amorphous SiO₂ with 4.1 OH groups/nm², C atom (in a molecule with no bond to the surface; bonded to 3 H and C) of intact adsorbed BuOH, surface coverage 0.69 nm⁻²
functional: PBEsol ΔSCF on r²SCAN+rVV10 geometries
remark: its lab check passed, but had no case like this; one small patch, and a learned potential made the glass; the surface is metastable, as it has a lower form
C 1s XPS binding energy referred to the vacuum level of the surface before adsorption and calibrated to a single measured peak: 289.40 eV